DFT results

[r2SCAN ΔSCF on r2SCAN+rVV10 geometries] hydroxylated bixbyite In2O3(111), with 3.4 bridging OH per nm², N atom (in C8H25HfN4; bonded to 2 C and Hf, and to In of the surface) of reacted Hf(NMe2)4 (turned into C8H25HfN4 (with H from the slab, on In and O)), coverage 0.56 per nm² (remark: not checked against measurements; other products may be lower): N 1s core-electron binding energy shift (ΔCEBE) relative to N coordinated by 2 C and one Hf in the free TDMAH molecule = -0.87 eV, N 1s BE shift due to initial-state effects, relative to N with bonds to 2 C and Hf in Hf(NMe2)4 vapor = 0.36 eV, electronic relaxation contribution to the nitrogen 1s core-electron binding energy shift relative to N bound to 2 C and Hf in gas-phase Hf[N(CH3)2]4 = -1.23 eV
[PBEsol ΔSCF on r2SCAN+rVV10 geometries] clean W(110) surface, N atom (bonded to N, and to 3 W of the surface) of intact adsorbed N2O, coverage 0.88 per nm² (remark: not checked against measurements; at best metastable, as a reacted form is lower): N 1s XPS BE shift (ref. N bonded to N in N2O gas, adsorbate-free surface WF added) = -5.43 eV
[HSE06 ΔSCF on r2SCAN+rVV10 geometries] AlN(0001) with 75% OH and 25% H2O on the top-layer Al sites, N atom (bonded to 2 C and Hf; accepting an H bond from O; one of 3 alike) of intact adsorbed Hf(NMe2)4, coverage 1.00 per nm² (remark: not checked against measurements; the slab has an unscreened polarization field; the surface is metastable, as it has a lower form; at best metastable, as a reacted form is lower): N 1s core-electron binding energy shift (ΔCEBE) relative to N coordinated by 2 C and one Hf in the free TDMAH molecule = -0.36 eV
[r2SCAN ΔSCF on r2SCAN+rVV10 geometries] α-cristobalite SiO2(101) with 4.9 F per nm², N atom (bonded to 2 C and Sn, and to Si of the surface) of intact adsorbed Sn(NMe2)4, coverage 0.61 per nm² (remark: not checked against measurements): N 1s core-level shift (CLS) referenced to N with 2 C and one Sn as bonded neighbors in the isolated Sn(NMe2)4 molecule = 1.99 eV, N 1s core-level shift in the initial-state approximation, referenced to N bonded to 2 C and Sn in gaseous tetrakis(dimethylamino)tin = 2.79 eV, final-state (screening) part of the N 1s shift relative to N bonded to 2 C and Sn in gaseous Sn(NMe2)4 = -0.80 eV
[r2SCAN ΔSCF on r2SCAN+rVV10 geometries] amorphous Si3N4 with 4.3 F and 4.3 NH per nm², N atom (bonded to 2 H and C, and to Si of the surface; donating an H bond to N) of intact adsorbed aniline, coverage 0.86 per nm² (remark: not checked against measurements; one small patch, and a learned potential made the glass; the surface is metastable, as it has a lower form): shift in nitrogen 1s binding energy from that of nitrogen bonded to 2 H and C in gaseous aniline = 0.28 eV, initial-state part of the N 1s shift (relative to N bonded to 2 H and C in gaseous aniline) = 1.76 eV, final-state (screening) part of the N 1s shift (relative to N bonded to 2 H and C in gaseous aniline) = -1.48 eV
[HSE06 ΔSCF] Al2SiO5/GaN(0001), N atom (bonded to 4 Ga at 1.92 to 2.00 Å; 2.0 Å from the defect's centre; 1.5 Å into the GaN from the interface at the Ga face (0001) of GaN) at a Ga dangling bond (backed by three N) (charge 0; spin moment 1 μB; 0.8 Å into the GaN from the interface at the Ga face (0001) of GaN) in a stack (remark: atoms' shifts narrowly missed their lab check; one small model of the interface; the mean of any spin-split line): N 1s binding energy shift with respect to the same atom without the defect = -0.01 eV
[HSE06 ΔSCF on r2SCAN+rVV10 geometries] hydroxylated monoclinic HfO2(-111), with 2.3 terminal OH and 2.3 bridging OH per nm², N atom (bonded to 2 H and C, and to Hf of the surface; donating an H bond to O) of intact adsorbed MeNH2, coverage 0.76 per nm² (remark: not checked against measurements): core-level N 1s binding-energy shift (relative to N bonded to 2 H and C in gaseous MeNH2) = -0.35 eV
[HSE06 ΔSCF on r2SCAN geometries] GaN, Cd substitutional on Ga paired with a N vacancy, charge 0, atom: N with 3 Ga at 1.90 to 1.91 Å and 1 Cd at 2.24 Å, 2.2 Å from the defect (remark: such values missed their lab check): N 1s core-electron binding energy shift (ΔCEBE) relative to the pristine lattice = -0.69 eV